DFT results

Q: What does B3LYP give for YLu3S4Te2 in No. 5 (remark: doubtful: it includes the strain energy of another functional's geometry)?
A: The enthalpy of mixing ΔH_mix from the Immm end members Lu2S2Te and Y2S2Te is 0.568 meV/atom.